Within rev-vdW-DF2, F-covered Ir(111) surface (atomic F adlayer) (1.03 nm² cell) (remark: at best metastable in rev-vdW-DF2; a forced packing, past saturation) is found to have an E_form per adsorbate (mean, 21.3 nm⁻², F2(g) reference) of -1.40 eV.
surface-bound CN on the (10-15) facet of ruthenium (1.35 nm² cell) was studied in optB88-vdW//rev-vdW-DF2 (remark: the surface itself rearranges), where its coverage-dependent average formation energy per adsorbate, θ = 11.8 nm⁻², relative to CH4, NH3 and H2 in the gas phase equals 2.17 eV, its coverage-dependent average formation energy per adsorbate, θ = 14.8 nm⁻², relative to CH4, NH3 and H2 in the gas phase equals 2.50 eV and its coverage-dependent average formation energy per adsorbate, θ = 15.5 nm⁻², relative to CH4, NH3 and H2 in the gas phase equals 2.55 eV.
Within RPBE//rev-vdW-DF2, an atomic C adlayer on the Sc/Si-terminated ScSi(010) surface (c < a < b) (1.16 nm² cell) (remark: not checked against measurements; the surface itself rearranges; may be far too high, as forms that rebuild the surface were set aside) is found to have an average formation energy per adsorbed species at 10.3 per square nanometre, relative to CH4 and H2 in the gas phase of 2.44 eV.
Within optB88-vdW//rev-vdW-DF2, atomic Cl overlayer on the Al-Sc co-terminated (111) face of Al3Sc (1.16 nm² cell) (remark: not checked against measurements; the surface itself rearranges) is found to have an E_form per adsorbate (mean, 11.2 nm⁻², Cl2(g) reference) of -2.16 eV.
Within rev-vdW-DF2, an adlayer of SiCl on Mo(110) (1.12 nm² cell) is found to have a coverage-dependent average formation energy per adsorbate, θ = 3.6 nm⁻², relative to SiH4, HCl and H2 in the gas phase of -2.53 eV, a coverage-dependent average formation energy per adsorbate, θ = 5.3 nm⁻², relative to SiH4, HCl and H2 in the gas phase of -2.50 eV, a coverage-dependent average formation energy per adsorbate, θ = 7.1 nm⁻², relative to SiH4, HCl and H2 in the gas phase of -2.48 eV, a coverage-dependent average formation energy per adsorbate, θ = 8.9 nm⁻², relative to SiH4, HCl and H2 in the gas phase of -2.27 eV and a coverage-dependent average formation energy per adsorbate, θ = 10.7 nm⁻², relative to SiH4, HCl and H2 in the gas phase of -2.13 eV.
Within RPBE//rev-vdW-DF2, an acetylacetonate (acac) adlayer on Al/Ir-terminated IrAl(110) (1.02 nm² cell, acac: acetylacetonate) (remark: not checked against measurements; the surface itself rearranges) is found to have a coverage-dependent average formation energy per adsorbate, θ = 2.9 nm⁻², relative to CH4, H2O and H2 in the gas phase of 6.51 eV.
surface-bound SiF on the (111) facet of platinum (1.29 nm² cell) was studied in RPBE//rev-vdW-DF2, where its coverage-dependent average formation energy per adsorbate, θ = 0.8 nm⁻², relative to HF, SiH4 and H2 in the gas phase equals -2.96 eV, its coverage-dependent average formation energy per adsorbate, θ = 2.3 nm⁻², relative to HF, SiH4 and H2 in the gas phase equals -2.89 eV and its coverage-dependent average formation energy per adsorbate, θ = 4.7 nm⁻², relative to HF, SiH4 and H2 in the gas phase equals -2.77 eV.
Within rev-vdW-DF2, surface-bound CH3O on the (111) facet of nickel (0.85 nm² cell) (remark: not checked against measurements) is found to have a coverage-dependent average formation energy per adsorbate, θ = 1.2 nm⁻², relative to CH4, H2O and H2 in the gas phase of 0.54 eV, a coverage-dependent average formation energy per adsorbate, θ = 2.4 nm⁻², relative to CH4, H2O and H2 in the gas phase of 0.58 eV, a coverage-dependent average formation energy per adsorbate, θ = 4.7 nm⁻², relative to CH4, H2O and H2 in the gas phase of 0.64 eV, a coverage-dependent average formation energy per adsorbate, θ = 5.9 nm⁻², relative to CH4, H2O and H2 in the gas phase of 0.76 eV, a coverage-dependent average formation energy per adsorbate, θ = 7.1 nm⁻², relative to CH4, H2O and H2 in the gas phase of 0.85 eV and a coverage-dependent average formation energy per adsorbate, θ = 8.3 nm⁻², relative to CH4, H2O and H2 in the gas phase of 0.90 eV.
Within RPBE//rev-vdW-DF2, surface-bound SiH on the Si-terminated (112) plane of tetragonal-phase MoSi2 (1.24 nm² cell) (remark: not checked against measurements; the surface itself rearranges; at best metastable in rev-vdW-DF2) is found to have an average formation energy per adsorbed species at 12.1 per square nanometre, relative to SiH4 and H2 in the gas phase of 0.21 eV and an average formation energy per adsorbed species at 12.9 per square nanometre, relative to SiH4 and H2 in the gas phase of 0.24 eV.
Within r²SCAN+rVV10//rev-vdW-DF2, I/TaSi2(10-12) adlayer system with atomic I on the Si termination (1.53 nm² cell) (remark: not checked against measurements; the surface itself rearranges) is found to have an E_form per adsorbate (mean, 7.9 nm⁻², I2(g) reference) of -1.34 eV.
the CH3O adsorbate layer on the Si termination of ZrSi2(021) (axis convention c < a < b) (0.92 nm² cell) was studied in optB88-vdW//rev-vdW-DF2 (remark: not checked against measurements), where its coverage-dependent average formation energy per adsorbate, θ = 1.1 nm⁻², relative to CH4, H2O and H2 in the gas phase equals -0.60 eV and its coverage-dependent average formation energy per adsorbate, θ = 3.3 nm⁻², relative to CH4, H2O and H2 in the gas phase equals -0.47 eV.
an adlayer of atomic Cl on Al-terminated RuAl(100) (1.07 nm² cell) was studied in RPBE//rev-vdW-DF2 (remark: not checked against measurements; at best metastable in rev-vdW-DF2; a forced packing, past saturation; lies above a mixture of thinner and denser layers in rev-vdW-DF2), where its E_form per adsorbate (mean, 13.0 nm⁻², Cl2(g) reference) equals -1.02 eV.
Within RPBE//rev-vdW-DF2, an adlayer of atomic Si on Si-terminated Mo5Si3(110) (1.01 nm² cell) (remark: not checked against measurements) is found to have an average formation energy per adsorbed species at 1.0 per square nanometre, relative to SiH4 and H2 in the gas phase of 0.18 eV, an average formation energy per adsorbed species at 4.0 per square nanometre, relative to SiH4 and H2 in the gas phase of -0.13 eV, an average formation energy per adsorbed species at 6.0 per square nanometre, relative to SiH4 and H2 in the gas phase of -0.12 eV, an average formation energy per adsorbed species at 8.0 per square nanometre, relative to SiH4 and H2 in the gas phase of -0.05 eV, an average formation energy per adsorbed species at 11.9 per square nanometre, relative to SiH4 and H2 in the gas phase of 0.01 eV and an average formation energy per adsorbed species at 13.9 per square nanometre, relative to SiH4 and H2 in the gas phase of 0.06 eV.
Within rev-vdW-DF2, the SiH* adlayer on HfSi(210) (Si termination, b < c < a) (1.07 nm² cell) (remark: not checked against measurements) is found to have an average formation energy per adsorbed species at 0.9 per square nanometre, relative to SiH4 and H2 in the gas phase of -0.22 eV, an average formation energy per adsorbed species at 3.7 per square nanometre, relative to SiH4 and H2 in the gas phase of -0.47 eV, an average formation energy per adsorbed species at 7.5 per square nanometre, relative to SiH4 and H2 in the gas phase of -0.46 eV, an average formation energy per adsorbed species at 9.4 per square nanometre, relative to SiH4 and H2 in the gas phase of -0.44 eV, an average formation energy per adsorbed species at 11.2 per square nanometre, relative to SiH4 and H2 in the gas phase of -0.40 eV and an average formation energy per adsorbed species at 13.1 per square nanometre, relative to SiH4 and H2 in the gas phase of -0.33 eV.
OH on NiAl(110) with mixed Al/Ni termination (0.94 nm² cell) was studied in optB88-vdW//rev-vdW-DF2 (remark: not checked against measurements), where its average formation energy per adsorbed species at 1.1 per square nanometre, relative to H2O and H2 in the gas phase equals -0.81 eV.
CN on HfN(100) with mixed Hf/N termination (1.03 nm² cell) was studied in RPBE//rev-vdW-DF2 (remark: not checked against measurements; lies above a mixture of thinner and denser layers in rev-vdW-DF2), where its coverage-dependent average formation energy per adsorbate, θ = 9.7 nm⁻², relative to CH4, NH3 and H2 in the gas phase equals 2.93 eV.